{"formula": "InGa2AlP4", "sg": "P-4m2", "xc": "HSE06@PBE", "calculated energy gap [eV]": 2.13}
{"formula": "barium fluoride", "sg": "Fm-3m", "case": "fixed SrF2 cell", "experiment": "unstrained BaF2 (fluorite, Fm-3m): band gap = 10.59 eV (low temperature)", "xc": "GW (G0W0@PBE)", "calculated energy gap [eV]": 10.13}
{"formula": "SnGeSb4Se8", "sg": "Cm", "case": "(010) biaxial strain, ε = +3%", "xc": "optB88-vdW", "calculated energy gap [eV]": 0.00}
{"formula": "Ni6SnGeSi", "sg": "P-6", "xc": "GGA-PBE", "calculated energy gap [eV]": 0.00}
{"formula": "Ga5AlP6", "sg": "Pm", "case": "(001) biaxial strain, ε = +3%", "xc": "RPBE", "calculated energy gap [eV]": 1.25}
{"formula": "Ag2In2SeTe3", "sg": "C2", "xc": "B3LYP", "calculated energy gap [eV]": 1.28}
{"formula": "BaCu2PBr", "sg": "I4mm", "case": "(001) biaxial strain, ε = +2%", "xc": "PBE+D4", "calculated energy gap [eV]": 0.27}
{"formula": "Ga2AlN2Sb", "sg": "P3m1", "xc": "HSE", "calculated energy gap [eV]": 0.00}
{"formula": "SnPS3", "sg": "P21/c", "case": "+1.5% (001) biaxial strain, out-of-plane dimension fixed", "xc": "PBE0@PBE", "calculated energy gap [eV]": 3.27}
{"formula": "Cd2GeZnO4", "sg": "Amm2", "case": "pressurized to 6 GPa", "xc": "HSE06@PBE", "calculated energy gap [eV]": 1.75}
{"formula": "Ba2ZrPbO6", "sg": "Fm-3m", "case": "(111) biaxial strain, ε = -2%", "xc": "HSE06@PBE", "calculated energy gap [eV]": 4.21}
{"formula": "PdNi2", "sg": "Immm", "xc": "GGA-PBEsol", "calculated energy gap [eV]": 0.00}
{"formula": "CdBi2", "sg": "P6/mmm", "xc": "revTPSS", "calculated energy gap [eV]": 0.00}
{"formula": "rock-salt InN", "sg": "Fm-3m", "case": "+1.5% biaxial strain in the (001) plane, other dimensions held", "experiment": "unstrained InN (P63mc): band gap = 0.7 eV (approximate)", "xc": "GGA-PBE", "calculated energy gap [eV]": 0.00}
{"formula": "zeta-Ta4C3", "sg": "R-3m", "xc": "GGA-PBE", "calculated energy gap [eV]": 0.00}
{"formula": "Mg2CdZnO4", "sg": "P3m1", "case": "(11-20) biaxial strain, ε = +1%", "xc": "HSE06@PBE", "calculated energy gap [eV]": 2.37}